With PBE+U, we obtain for Cs2TlFeF6 (Fm-3m) a computed k-mesh bandgap (can be wider than the actual bandgap, values under 0.1 eV given as 0) of 3.20 eV.
Calculations on RbV3TaO9 (Pmn21) with PBE+U yield a computed k-mesh bandgap (can be wider than the actual bandgap, values under 0.1 eV given as 0) of 1.50 eV.
With PBE+U, we obtain for Sr2Ca2Mn2O7 (P21/c) a computed k-mesh bandgap (can be wider than the actual bandgap, values under 0.1 eV given as 0) of 1.55 eV.
With PBE, we obtain for HoCrB4 (Pbam) (remark: 4f levels left out) a computed k-mesh bandgap (can be wider than the actual bandgap, values under 0.1 eV given as 0) of 0.13 eV.
With r²SCAN, we obtain for Na2MnP2O8 (P4bm) a computed k-mesh bandgap (can be wider than the actual bandgap, values under 0.1 eV given as 0) of 0.97 eV.
Calculations on Tm5Ni2In4 (Pbam) with PBE (remark: 4f levels left out) yield a computed k-mesh bandgap (can be wider than the actual bandgap, values under 0.1 eV given as 0) of 0.00 eV.
With PBE+U, we obtain for RbNiHfF7 (Cmcm) a computed k-mesh bandgap (can be wider than the actual bandgap, values under 0.1 eV given as 0) of 5.11 eV.
Calculations on EuGa2P2 (P2/m) with PBE+U yield a computed k-mesh bandgap (can be wider than the actual bandgap, values under 0.1 eV given as 0) of 0.37 eV.